Computed values

Ni8Bi8SI in P4, #75 / GGA-PBE / magnetic moment per atom 0.00 μB per atom
strontium beryllium tungsten oxide (SrBeWO5) in C2/c, #15 / r2SCAN+U / magnetic moment per atom 0.00 μB per atom
AlB12C2 in Cm, #8 / r²SCAN / magnetic moment per atom 0.00 μB per atom
CoPtS2Br2 in P-3m1 / r2SCAN+rVV10 (remark: the magnetic order is undecided) / magnetic moment per atom 0.50 μB per atom
VWNF5 in P4cc / r2SCAN+rVV10 / magnetic moment per atom 0.26 μB per atom
Rh-Fe-Ga compound Rh2FeGa in Fm-3m, #225 / GGA-PBE / magnetic moment per atom 1.06 μB per atom
Ba2CuNS in I4mm, #107 / r2SCAN+rVV10 / magnetic moment per atom 0.00 μB per atom
Hf-Ti-Ni compound Hf3TiNi2 in Fd-3m, #227 / r²SCAN / magnetic moment per atom 0.00 μB per atom
europium aluminum fluoride (Eu2AlF7) in P21/c, #14 / GGA-PBE / magnetic moment per atom 1.40 μB per atom
silver mercury nickel chloride (AgHgNiCl6) in Pc, #7 / r2SCAN+rVV10 / magnetic moment per atom 0.11 μB per atom
N2S6O4 in P1, #1 / PBE+D3 / magnetic moment per atom 0.00 μB per atom
Lu(CN2)Cl in Fmmm / GGA-PBE / magnetic moment per atom 0.00 μB per atom
(PSCl3)(SCl3)(PCl6) in P3m1, #156 / r2SCAN+D4 / magnetic moment per atom 0.00 μB per atom
tetraberyllium boride in P4/nmm, #129 / r²SCAN / magnetic moment per atom 0.00 μB per atom
copper titanium sulfide (Cu4TiS4) in I-42m, #121 / GGA-PBE / magnetic moment per atom 0.00 μB per atom
beryllium aluminum sulfide (BeAl2S4) in Pc, #7 / r²SCAN / magnetic moment per atom 0.00 μB per atom
WCoB in Pnma / GGA-PBEsol / magnetic moment per atom 0.00 μB per atom
sodium gadolinium oxide (Na3GdO3) in Pm-3m, #221 / HSE / magnetic moment per atom 1.00 μB per atom
chromium gallium boride (CrGaB) in Cmcm, #63 / GGA-PBE / magnetic moment per atom 0.00 μB per atom
Li3CuO2 in Pnnm / r2SCANh / magnetic moment per atom 0.00 μB per atom
scandium manganese rhodium antimonide (ScMnRh4Sb2) in R-3m, #166 / r²SCAN / magnetic moment per atom 0.00 μB per atom
La2Al3I12Br3 in R-3c, #167 / r²SCAN / magnetic moment per atom 0.00 μB per atom
2H-AuAlO2 / HSE / magnetic moment per atom 0.00 μB per atom
rock-salt HoTe in Fm-3m / r²SCAN (remark: 4f moments left out) / magnetic moment per atom 0.00 μB per atom
cesium thallium gadolinium oxide (Cs2TlGdO4) in P21, #4 / r²SCAN (remark: the magnetic order is undecided) / magnetic moment per atom 0.88 μB per atom
magnesium nickel antimonide (MgNiSb) in Pnma, #62 / r2SCAN+rVV10 / magnetic moment per atom 0.00 μB per atom
rubidium sodium nickel oxide (RbNa2NiO2) in I4/mmm, #139 / r²SCAN / magnetic moment per atom 0.17 μB per atom
niobium cobalt silicide (Nb4CoSi) in P4/mcc, #124 / r²SCAN / magnetic moment per atom 0.00 μB per atom
lithium manganese vanadium chloride (Li2Mn3V2Cl12) in C2/m, #12 / GGA-PBE / magnetic moment per atom 0.00 μB per atom
BiMg2AlO6 in R3 / r²SCAN / magnetic moment per atom 0.00 μB per atom
cubic rhenium(VI) oxide / r²SCAN / magnetic moment per atom 0.00 μB per atom
Ac-Ni-Sn compound AcNi2Sn2 in P21/m, #11 / r²SCAN / magnetic moment per atom 0.00 μB per atom